Computed values

tungsten monocarbide (space group P-6m2), WC-type, uniaxial tension along [0001], other stress components relaxed by r2SCAN (remark: past the first instability in r2SCAN) → W-C bond length (most elongated bond of this type) under a tensile strain of 15% 2.317 Å, W-C bond length (most elongated bond of this type) under a tensile strain of 17.5% 2.339 Å, W-C bond length (most elongated bond of this type) under a tensile strain of 20% 2.360 Å, W-C bond length (most elongated bond of this type) under a tensile strain of 22.5% 2.381 Å, W-C bond length (most elongated bond of this type) under a tensile strain of 25% 2.402 Å, W-C bond length (most elongated bond of this type) under a tensile strain of 27.5% 2.424 Å